Formula; System; Theory; Remark; Result
a free-standing (111) film of 5 cation layers cut from monoclinic (P21/c) ZrO2; with 4 HF taken up on each face per 49 Å² cell; one-shot HSE06 on r2SCAN+rVV10 orbitals and geometries; not checked against measurements; "surface energy per unit area (mean of both faces, relative to the crystal and free HF at 0 K) -0.78 J/m2; energy above the monoclinic bulk (space group P21/c), with HF referenced to the free molecule at 0 K -241.8 meV per cation; reaction energy per HF taken up by the bare film (negative if exothermic) -1.562 eV"
isolated slab with 8 metal-atom layers built from bulk P21/c HfO2 in the (-111) orientation; H2O coverage of 4 per 44 Å² on each side; one-shot HSE06 on r2SCAN+rVV10 orbitals and geometries; the same calculation in r2SCAN+rVV10 missed its lab check; "surface energy per unit area (mean of both faces, relative to the crystal and free H2O at 0 K) -0.31 J/m2; reaction energy per H2O taken up by the bare film (negative if exothermic) -0.975 eV"
isolated slab with 8 metal-atom layers built from bulk P21/c Hf0.5Zr0.5O2 in the (-101) orientation; Hf/Zr/Hf/Zr plane sequence, 1 O replaced per side per 35 Å² cell, with 2 F for every O removed; one-shot HSE06 on r2SCAN+rVV10 orbitals and geometries; not checked against measurements; "surface energy per unit area (mean of both faces, relative to the crystal and free HF and H2O at 0 K) 0.17 J/m2; energy with respect to the bulk monoclinic (P21/c) phase and isolated HF and H2O molecules at 0 K 45.3 meV per cation; total-energy change per oxygen atom of the bare film replaced by 2 F, with uptake of HF and release of H2O (exothermic if negative) -2.730 eV; ionisation energy minus that of the adsorbate-free film (taken from the bulk valence band edge, mean of both sides) 1.95 eV"